Calculated properties

compound  case  theory  remark  result
reaction Zn(iPr-amd)(C2H5)* → Zn(iPr-amd)* + C2H5* on Co(0001)  iPr-amd: N,N'-diisopropylacetamidinate  harmonic transition-state theory on optB88-vdW//rev-vdW-DF2  the same calculation in rev-vdW-DF2 missed its lab check on barriers  log10 of the forward rate constant in s⁻¹ (200 °C) 7.1; log10 of the forward rate constant in s⁻¹ (300 °C) 8.0; log10 of the forward rate constant in s⁻¹ (400 °C) 8.6; log10 of the backward rate constant in s⁻¹ (300 °C, per site at unit coverages) 7.8; log10 of the reaction probability per collision from the gas (300 °C) 0.0
fluorinated wurtzite ZnO(10-10) (F coverage 11.9 nm⁻²)  F atom (in F5Mo; bonded to Mo, and to Zn of the surface; F-Mo 1.98 Å, F-surface Zn 2.13 Å) of reacted MoF6 (split into F5MoO (with O from the slab, on Zn) and F (on Zn)), coverage 0.75 per nm²  r2SCAN ΔSCF on r2SCAN+rVV10 geometries  its lab check passed, but had no case like this; the surface is metastable, as it has a lower form; other products may be lower  core-level F 1s binding energy (from the vacuum level of the adsorbate-free surface, calibrated to one measured line) 691.94 eV
Cl diffusion away from the bulk at the Sc-terminated ScSi(010) surface  axes c < a < b, 1.7 Cl atoms/nm², from its most stable site 2.15 to 4.3 Å deep to that on the surface  r2SCAN+rVV10 on rescaled rev-vdW-DF2 geometries  not checked against measurements; metastable, as a structure with a displaced host atom lies over 1 eV lower; the saddle leads to a state with a displaced host atom; not the effective barrier, as the route passes a lower minimum that would trap the atom  energy of the saddle point relative to the starting site (without zero-point energy) 1.67 eV
aluminum nitride (AlN)  C–Ti complex (C_N–Ti_Al), charge 0, atom: Ti with 1 C at 1.90 Å and 3 N at 1.96 Å, part of the defect  DFT-r2SCAN  -  Bader charge of Ti (ground state) 1.89 e
indium gallium oxide (amorphous, 1 In per 1 Ga)  In atom (bonded to 5 O; to 6 O without the defect; 3.99 Å from the defect) at an O vacancy holding one H (charge -1; as H on metal; the missing O was bonded to 1 In and 2 Ga; nearest metals Ga at 1.7 Å, In at 2.0 Å, Ga at 3.0 Å, Ga at 3.5 Å and Ga at 3.5 Å)  LAK on r2SCAN geometries  such values missed their lab check, which had only other elements; a learned potential made the glass; it may ionize in a larger cell; metals trap two of the electrons, and in HSE06 such forms are almost never as stable as charge +1; includes a lasting rearrangement of the glass  quadrupole coupling C_Q of ¹¹⁵In 286 MHz
polar orthorhombic (Pca21) HfO2 with Sr on 6.25% of the cation sites and compensating vacancies on 3.12% of the O sites  (001) film at -2% biaxial strain, one quasi-random Hf30Sr2O62 cell, uniform polarization reversal through the tetragonal structure  HSE06 on r2SCAN+rVV10 geometries  not checked against measurements; the tetragonal structure is distorted  switching barrier 70.9 meV per formula unit
(2×1) Si0.5Ge0.5(100) with one chlorine atom chemisorbed on each atom of the surface dimers  etch step (*Ge)2SiCl2 + H(g) → (*Ge)SiHCl2 + *Ge• (H• breaking the Si-Ge back bond, from the Si side; once the site has reacted with 1 Cl2), at a site with one Si that starts bonded to Cl at 2.03, Cl at 2.09, Ge at 2.37 and Ge at 2.43 Å, whose 2.43 Å bond breaks, 1.22 nm² cell  r2SCAN+rVV10  includes the strain of a crowded layer; one random arrangement of the alloy  zero-point correction to the adsorption energy before reaction 0.03 eV; zero-point correction to the reaction energy (from the separated reactants to the product) 0.21 eV
sapphire (Al2O3)  Y–Y complex (Y_Al–Y_Al), in its lowest form at each charge  DFT-r2SCAN  the supercell may bias an open shell's anisotropy; not checked against measurements  lowest principal value of the elastic dipole (positive if it expands the crystal) (charge +1, Fermi level at the valence band top) 31.1 eV; middle principal value of the elastic dipole (positive if it expands the crystal) (charge +1, Fermi level at the valence band top) 44.1 eV; highest principal value of the elastic dipole (positive if it expands the crystal) (charge +1, Fermi level at the valence band top) 48.2 eV